First-principles data

Crystal, Space group, System, Method, Remark, Result
monoclinic Ga₂O₃, -, "Sr substitutional on Ga, octahedrally coordinated Ga site, q = -1, defect density 1e20 cm⁻³, without phonon-carrier scattering", PBEsol (partly with r²SCAN force constants) + T-matrix and Boltzmann transport, the same calculation in r2SCAN missed its lab check on dopants that give free carriers; the defect's scattering is probably a little low; the longest shear waves are probably too slow, mean phonon-defect scattering rate from the force-constant change alone (1 THz) 0.93 ns⁻¹
ZnInGaO₄, "R3m, no. 160", "Be substitutional on Ga, ordered model, q = +1, n_def = 1×10²⁰ cm⁻³, without phonon-carrier scattering", r²SCAN + T-matrix and Boltzmann transport, "this method missed its lab check on dopants that give free carriers; the defect's scattering is probably a little low; the real, disordered material conducts heat much less well", mean phonon-defect scattering rate from the force-constant change alone (0.5 THz) 0.025 ns⁻¹; mean phonon-defect scattering rate from the force-constant change alone (1 THz) 0.44 ns⁻¹; mean phonon-defect scattering rate from the force-constant change alone (1.5 THz) 3.5 ns⁻¹; mean phonon-defect scattering rate from the force-constant change alone (2 THz) 59 ns⁻¹; mean phonon-defect scattering rate from the force-constant change alone (3 THz) 89 ns⁻¹; mean phonon-defect scattering rate from the force-constant change alone (4 THz) 77 ns⁻¹
4H-SiC, -, "interstitial Co atom, 4H stacking, charge +1, 2 unpaired electrons, free carriers not scattering phonons, defect concentration 1×10²⁰ /cm³", HSE06 (partly with r²SCAN force constants) + T-matrix and Boltzmann transport, the same calculation in r2SCAN missed its lab check on dopants that give free carriers; the defect's scattering is probably a little low; leaves out scattering by the defect's spin or reorientation, mean phonon-defect scattering rate from the force-constant change alone (2 THz) 0.017 ns⁻¹; mean phonon-defect scattering rate from the force-constant change alone (3 THz) 0.095 ns⁻¹; mean phonon-defect scattering rate from the force-constant change alone (4 THz) 0.33 ns⁻¹; mean phonon-defect scattering rate from the force-constant change alone (6 THz) 2.5 ns⁻¹; mean phonon-defect scattering rate from the force-constant change alone (8 THz) 30 ns⁻¹; mean phonon-defect scattering rate from the force-constant change alone (12 THz) 79 ns⁻¹
ZnO, -, "interstitial C atom, defect charge +1, spin moment 1 μ_B, 1×10²⁰ defects per cm³, phonon-electron scattering not included", HSE06 (partly with r²SCAN force constants) + T-matrix and Boltzmann transport, "the same calculation in r2SCAN missed its lab check on dopants that give free carriers; the defect's scattering is probably a little low; leaves out scattering by the defect's spin or reorientation; from a small supercell, whose images affect the defect strongly; the longest shear waves are probably too slow; rough, as an atom is too loosely held to be harmonic", mean phonon-defect scattering rate from the force-constant change alone (0.5 THz) 0.070 ns⁻¹; mean phonon-defect scattering rate from the force-constant change alone (1 THz) 0.78 ns⁻¹